* 1T-GeS₂: strained cells' levels (r²SCAN, without spin-orbit coupling) CBM deformation potential E_def 2.7 eV
* AuZnCsSe₂ [Cmme, no. 67]: strained cells' levels (r²SCAN, without spin-orbit coupling) CBM deformation potential E_def 2.6 eV
* CdAg₂SiTe₄ [I4̄, no. 82], temperature: 600, bands: hse06, carriers: electrons, doping: 19: strained cells' levels (r²SCAN, without spin-orbit coupling) CBM deformation potential E_def 5.5 eV
* ZrGeTe₄ [Cmc2₁, no. 36], temperature: 600, bands: hse06, carriers: electrons, doping: 19: strained cells' levels (r²SCAN, without spin-orbit coupling) CBM deformation potential E_def 1.6 eV
* Cd₃MgSe₄ [I4̄2m, no. 121]: strained cells' levels (r²SCAN, without spin-orbit coupling) CBM deformation potential E_def 3.7 eV
* Ga₂TeS₂ [I4₁md, no. 109]: strained cells' levels (r²SCAN, without spin-orbit coupling) CBM deformation potential E_def 1.0 eV
* AuNa₂Sb [Cmcm, no. 63]: strained cells' levels (r²SCAN, without spin-orbit coupling) CBM deformation potential E_def 2.0 eV
* ZnCdTe₂ [I4̄2d, no. 122]: strained cells' levels (r²SCAN, without spin-orbit coupling) CBM deformation potential E_def 6.6 eV
* HgCu₂SiSe₂S₂ [C2, no. 5]: strained cells' levels (r²SCAN, without spin-orbit coupling) CBM deformation potential E_def 5.4 eV
* alpha-SrGeO₃: strained cells' levels (r²SCAN, without spin-orbit coupling) CBM deformation potential E_def 0.7 eV
* LaHfSbO6 [P312]: strained cells' levels (r²SCAN, without spin-orbit coupling) CBM deformation potential E_def 4.0 eV
* InAgTeSe [I2₁2₁2₁, no. 24]: strained cells' levels (r²SCAN, without spin-orbit coupling) CBM deformation potential E_def 4.5 eV